{"formula": "cubic Y2O3", "sg": "Ia-3", "case": "N on O's site, charge 0, spin 1/2, about C1 symmetry, nucleus: Y with 5 O at 2.26 to 2.32 Å and 1 N at 2.29 Å, 2.29 Å from the atom with the most spin", "xc": "r2SCAN on HSE06 geometries", "remark": "the isotropic part lacks core polarization", "isotropic part of the ⁸⁹Y hyperfine tensor [MHz]": 9.03, "A_dip(⁸⁹Y) (A∥ = A_iso + 2A_dip) [MHz]": -0.17}